Simulation summary

ordered PtGe0.25Si0.75 [P21/m] | DFT-PBEsol | density of electronic states g(E) within roughly 0.4 eV on either side of the Fermi level: 0.258 states/eV per atom
ScNi2 [Fd-3m], substitutional Ta impurity at the Sc site, site fraction 1/8 | DFT-PBE | density of electronic states g(E) within roughly 0.4 eV on either side of the Fermi level: 0.863 states/eV per atom
TiSnS4 [P2/m] | DFT-PBE | density of electronic states g(E) within roughly 0.4 eV on either side of the Fermi level: 0.199 states/eV per atom
GaAlPSb [R3m], neutral Al vacancy defect, biaxially strained by -2.25% in the (0001) plane (ordered-cell indices), supercell of 28 atoms | DFT-r2SCAN | density of electronic states g(E) within roughly 0.4 eV on either side of the Fermi level: 0.136 states/eV per atom
hexagonal Ni3Sn, substitutional Pb impurity at the Sn site, site fraction 1/6 | revTPSS | density of electronic states g(E) within roughly 0.4 eV on either side of the Fermi level: 0.750 states/eV per atom
TaSiC2 [P63mc] | DFT-r2SCAN | density of electronic states g(E) within roughly 0.4 eV on either side of the Fermi level: 0.232 states/eV per atom
B20 NiSi [P213] | SCAN | density of electronic states g(E) within roughly 0.4 eV on either side of the Fermi level: 0.334 states/eV per atom
Nb2CAs MAX phase [P63/mmc], substitutional N impurity at the C site, dopant: N, 25% | AM05 | density of electronic states g(E) within roughly 0.4 eV on either side of the Fermi level: 0.393 states/eV per atom
Pd3Au2Ag [Amm2] | TPSS | density of electronic states g(E) within roughly 0.4 eV on either side of the Fermi level: 0.573 states/eV per atom
Ge3Si2C [Cm], neutral Ge antisite on the Si site (next to 2 C), 36 atoms per supercell | MS2 | density of electronic states g(E) within roughly 0.4 eV on either side of the Fermi level: 0.077 states/eV per atom
Co3NiSi8 [Pm-3m], Cu substituting for Co, 1 in 6 | DFT-PBEsol | density of electronic states g(E) within roughly 0.4 eV on either side of the Fermi level: 0.201 states/eV per atom
CoNi3O6 [R3] | DFT-PBEsol | density of electronic states g(E) within roughly 0.4 eV on either side of the Fermi level: 0.587 states/eV per atom | spin polarization around the Fermi energy: 26.83 % | maximum local spin moment: 0.915 μ_B
C4As3PTe2, 2D slab | DFT-PBEsol | density of electronic states g(E) within roughly 0.4 eV on either side of the Fermi level: 0.236 states/eV per atom | E_mix (reference: C2As2Te and C2P2Te sheets of the same type): -0.573 meV atom⁻¹
Pd6Ge2Si [P-6] | PBE+rVV10L | density of electronic states g(E) within roughly 0.4 eV on either side of the Fermi level: 0.228 states/eV per atom
NiCuAl [P3m1], neutral Cu antisite on the Ni site, 27 atoms per supercell | DFT-PBEsol | density of electronic states g(E) within roughly 0.4 eV on either side of the Fermi level: 0.542 states/eV per atom
Zr8CN7 [P-1], substitutional S impurity at the N site (site 2 of 4), site fraction 1/14 | DFT-PBE | density of electronic states g(E) within roughly 0.4 eV on either side of the Fermi level: 0.311 states/eV per atom
CaCdBiF [P4/nmm], substitutional Te impurity at the Bi site, site fraction 1/8 | r2SCAN+D4+SOC | density of electronic states g(E) within roughly 0.4 eV on either side of the Fermi level: 0.129 states/eV per atom
NbWTe4 [P-6m2], I substituting for Te (next to 3 W), 25% I | DFT (LDA) | density of electronic states g(E) within roughly 0.4 eV on either side of the Fermi level: 0.850 states/eV per atom
NbCrN [P4/nmm], Bi substituting for Nb, 12.5% Bi | DFT-r2SCAN | density of electronic states g(E) within roughly 0.4 eV on either side of the Fermi level: 0.408 states/eV per atom
Ti4Co7Ge6 [Im-3m], substitutional Cu impurity at the Co site (6-fold site), site fraction 1/14 | DFT (LDA) (remark: doubtful) | density of electronic states g(E) within roughly 0.4 eV on either side of the Fermi level: 0.751 states/eV per atom
Hf3Zr2C2N3 [R3m] | LAK | density of electronic states g(E) within roughly 0.4 eV on either side of the Fermi level: 0.228 states/eV per atom
ordered Si1.5Ge0.5C [Imm2], substitutional B impurity at the C site, dopant: B, 10% | DFT-PBEsol | density of electronic states g(E) within roughly 0.4 eV on either side of the Fermi level: 0.093 states/eV per atom
RuCoAl2 [I4/mmm], substitutional Pt impurity at the Ru site, dopant: Pt, 12.5% | DFT-PBEsol (remark: doubtful) | density of electronic states g(E) within roughly 0.4 eV on either side of the Fermi level: 0.411 states/eV per atom
Nb2W2Al11Zn [Immm], pair in the middle configuration | DFT-PBEsol | density of electronic states g(E) within roughly 0.4 eV on either side of the Fermi level: 0.274 states/eV per atom | defect–defect interaction energy (negative if attractive): 0.101 eV